DFT results

[DFT-r2SCAN] YAu4Zn (space group C2/m): yttrium electric field gradient (Vzz) = -3.07 ×10²¹ V/m², EFG asymmetry parameter η at the Y site = 0.01, zinc electric field gradient (Vzz) = 4.16 ×10²¹ V/m², EFG asymmetry parameter η at the Zn site = 0.51, magnitude of CQ(Zn) = 12.3 MHz, max. NQR freq. (Zn) = 3.52 MHz
[DFT-HSE06] GdNdS3 (space group Cmcm) (remark: 4f levels left out): calculated Eg = 1.35 eV